Calculated properties

When Si(OSiH3)2(OCH3)–OSiH3 + H2O (aqueous Si–O cleavage, SiO2 cluster model) (associative reaction in pure water with 3 more waters included explicitly) is calculated with ωB97M-V/SMD//B3LYP-D4 (remark: this method missed its lab check), the ΔGRC relative to isolated reactants (T = 25 °C) is 20.0 kJ mol⁻¹, the ΔG_TS1 relative to the sum of the isolated reactants (Si–O bond making, T = 25 °C) is 59.0 kJ mol⁻¹, the relative Gibbs energy of intermediate 1 (adduct, 25 °C, separated reactants = 0) is 56.0 kJ mol⁻¹, the G_rel of intermediate 2 (adduct, 25 °C, reference: reactants at infinite separation) is 84.3 kJ mol⁻¹, the Gibbs free energy of the third intermediate (adduct) relative to the separated reactants at 25 °C is 72.1 kJ mol⁻¹ and the ΔG for forming the fourth intermediate, an adduct, from the isolated reactants at 25 °C is 72.3 kJ mol⁻¹.
We ran transition-state theory on rev-vdW-DF2//r2SCAN+rVV10 on the reaction HfCl4 → HfCl3* + Cl* at a full inhibitor layer of ethanol (bound by EtOH → C2H5O* + ½ H2; 6.7 per nm²) on bare TiN(100) (1.78 nm² cell, gas at 10 Pa) (remark: not checked against measurements; from a constrained structure, not a true saddle; the top may be a constrained point on the way into the layer; with estimated vibrations) and found that its Arrhenius activation energy at 250 °C, relative to the adsorbed state is 1.47 eV, its log k (base 10, k in s⁻¹) for the surface reaction from the adsorbed state at 250 °C is -1.5, its common logarithm of the rate coefficient for the reverse process (per second) at 250 °C is -1.8 and its base-10 logarithm of the reactive sticking coefficient, 250 °C is -16.0.
We ran r2SCAN on an O atom (bonded to 3 Ga; 3.01 Å from the defect) at an O vacancy holding one H (charge +1; as H on metal; the missing O was bonded to 3 Ga; nearest metals Ga at 1.7 Å, Ga at 1.9 Å, Ga at 2.5 Å, Ga at 3.1 Å and Ga at 3.5 Å) in amorphous Ga2O3 (remark: such values missed their lab check; a learned potential made the glass) and found that its ¹⁷O quadrupolar coupling constant C_Q is 5.60 MHz and its EFG asymmetry parameter η is 0.14.
When solid Cu(C13H17N2)2 (C13H17N2 has SMILES CCN=C(C)C=C([N-]C)c1ccccc1) (P-1 molecular crystal with 2 formula units in the primitive unit cell) is calculated with rev-vdW-DF2, the mean Cu-N bond length is 1.955 Å, the shortest intermolecular d(C···H) is 2.61 Å, the shortest intermolecular H···H distance is 2.16 Å, the shortest intermolecular d(N···H) is 2.74 Å and the shortest intermolecular d(Cu···C) is 4.21 Å.
When the gas-phase reaction ZrCp(NEtMe)3 → ZrCp(NEtMe)2 + NEtMe is calculated with ωB97M(2)//PBE0-D3(BJ) (remark: not checked against measurements), the DH_298 (bond dissociation enthalpy) is 348.5 kJ mol⁻¹.
We ran RPBE on a single Sb adatom on Cu(111) (remark: not checked against measurements) and found that its adsorption energy relative to the free atom (negative = bound) is -2.595 eV.
When anatase TiO2 with 2 Er for Ti and 1 O vacancy in 8 formula units (lowest arrangement found, stress-free, space group P1, the ideal anatase cell's axes a ≤ b, single domain at 0 K and fixed strain) is calculated with PBEsol (remark: the same calculation in r2SCAN+rVV10 missed its lab check; the anatase cell is probably only metastable; the anatase cell is partly reconstructed), the secant permittivity along b between ±1 MV/cm is 25.9, the ΔPb at 1 MV/cm (stiffer polarity) is 2.05 μC/cm2, the volumetric capacitive energy density at 1 MV cm⁻¹ along b, for the field sign giving the smaller induced polarization is 1.00 J/cm³, the field-induced polarization at 1 MV/cm along b in the softer sense is 2.35 μC/cm2 and the b-axis energy storage density (ESD) at 1 MV/cm in the softer sense is 1.21 J/cm³.
We ran LDA on r2SCAN+rVV10 geometries on a free-standing (011) film of 8 cation layers cut from polar orthorhombic (Pca21) HfO2 (polar axis c, with 3 × (O added as a peroxide) on each face per 37 Å² cell) (remark: not checked against measurements; includes the effect of the field from its faces' net charge) and found that its slab energy in excess of the bulk crystal and free O2 at 0 K, divided by the total area of both surfaces is 2.049 J m-2 and its E − E_ref (ref.: bulk monoclinic P21/c with isolated O2 at 0 K) is 642.2 meV per cation.